1. non-crystalline SiO2 with free OH at an areal density of 1.4 nm⁻², etch step (*O)3Si(OH) + HF(g) + HF(g) → (*O)2SiF(OH) + *OH + HF(g) (HF breaking the Si-O back bond, with a second HF as the proton's relay), Si site with initial Si-O bond lengths of 1.62, 1.64, 1.64 and 1.66 Å, cleavage of the 1.66 Å bond, 1.45 nm² surface cell: RPBE//r²SCAN+rVV10 (remark: not checked against measurements; one patch of a glass that a learned potential made; one site of one small amorphous model; the surface is metastable, as it has a lower form) co-adsorption energy of both molecules before reaction (negative if bound) -0.44 eV, reaction energy (from the separated reactants to the separated products, at the best site found) -1.68 eV
2. Si(100)(2×1)-H, one H atop each dimer atom, etch step (*Si)2(*SiH)SiH + HF(g) + H2O(g) → (*Si)2SiHF + *SiH2 + H2O(g) (HF breaking the Si-Si dimer bond, with H2O as the proton's relay), A = 1.18 nm² per surface cell: rev-vdW-DF2//r²SCAN+rVV10 (remark: not checked against measurements) co-adsorption energy of both molecules before reaction (negative if bound) -0.64 eV, reaction energy (from the separated reactants to the separated products) -1.15 eV, reaction energy (from the separated reactants to the adsorbed products, before desorption) -1.36 eV, desorption energy of the gaseous product 0.21 eV
3. β-Si3N4(0001) slab capped with 6.0 NH2/nm² and 6.0 NH/nm², etch step (*N)2(*NH)Si(CH3) + HF(g) + H2O(g) → (*N)2(*NH)SiF + CH4(g) + H2O(g) (HF replacing CH3, with H2O as the proton's relay), 1.50 nm² slab model: r²SCAN+rVV10 (remark: not checked against measurements) co-adsorption energy of both molecules before reaction (negative if bound) -1.35 eV, reaction energy (from the separated reactants to the separated products) -1.86 eV, reaction energy (from the separated reactants to the adsorbed products, before desorption) -2.34 eV, desorption energy of both gaseous products 0.49 eV
4. dimerized Ge(100)-(2×1) with one terminal Ge-H bond per dimer atom, etch step (*Ge)2(*GeH)GeH + H2O(g) + H2O(g) → (*Ge)(*GeH)GeH(OH) + *GeH + H2O(g) (H2O breaking the Ge-Ge back bond, with a second H2O as the proton's relay), 1.28 nm² slab model: r²SCAN+rVV10 (remark: not checked against measurements) co-adsorption energy of both molecules before reaction (negative if bound) -0.68 eV, reaction energy (from the separated reactants to the separated products) 0.71 eV, reaction energy (from the separated reactants to the adsorbed products, before desorption) 0.28 eV, desorption energy of the gaseous product 0.43 eV
5. H/Si0.5Ge0.5(100)-(2×1) at a coverage of one H on each dimer atom, etch step (*Ge)(*GeH)(*Si)SiF + HF(g) + H2O(g) → (*Ge)(*GeH)SiF2 + *SiH + H2O(g) (HF breaking the Si-Si back bond, with H2O as the proton's relay), 1.22 nm² surface cell, reaction at Si breaking its 2.36 Å bond, initial-state bond distances 1.61 Å (F), 2.36 Å (Si), 2.40 Å (Ge) and 2.46 Å (Ge): rev-vdW-DF2//r²SCAN+rVV10 (remark: not checked against measurements; one random arrangement of the alloy) co-adsorption energy of both molecules before reaction (negative if bound) -0.88 eV, reaction energy (from the separated reactants to the separated products) -0.84 eV, reaction energy (from the separated reactants to the adsorbed products, before desorption) -1.15 eV, desorption energy of the gaseous product 0.31 eV